DFT results

formula; system; method; remark; result
alpha-GaN; complex of As on the N site and Li at an interstitial site, defect charge of +1; DFT-r2SCAN; -; "Bader effective charge of an individual N atom at a distance of 3.2 Å from the defect center -1.66 e; Bader effective charge of an individual Ga atom at a distance of 3.3 Å from the defect center 1.44 e; mean Bader charge on 2 Ga atoms at 3.5 Å from the defect centre 1.59 e; Bader effective charge of an individual N atom at a distance of 4.5 Å from the defect center -1.60 e"
clean TiN(100) slab; "N atom (in C4H10N; bonded to 2 C, and to Ti of the surface) of the adsorbed product of the step Ta(NtBu)(NEt2)3 → Ta(NtBu)(NEt2)2* + NEt2*, surface concentration Γ = 0.86 nm⁻²"; r2SCAN on r2SCAN+rVV10 geometries; "the product may have lower forms; the hole is probably overscreened in this small cell"; "net Bader charge of the core-ionized nitrogen atom, core-hole charge included -1.18 e; gain in QTAIM electron population of the adsorbate due to the core hole (exaggerates the charge transfer) 0.60"
w-AlN; complex of Be on the Al site and Ga on the Al site, charge -1, atom: N with 1 Be at 1.82 Å, 2 Al at 1.86 Å and 1 Ga at 1.93 Å, 1.8 Å from the defect; DFT-r2SCAN; -; "QTAIM atomic charge of N in the ground state -2.19 e; shift in the QTAIM atomic charge of N from its value in the defect-free crystal 0.22 e"